DFT results

YGe3N3 in C2, #5
functional: r²SCAN
formation energy: -0.48 eV/atom

MgSc2HfSe6 in C2/m, #12, nonmagnetic calculation
functional: r²SCAN+rVV10
formation energy: -1.73 eV/atom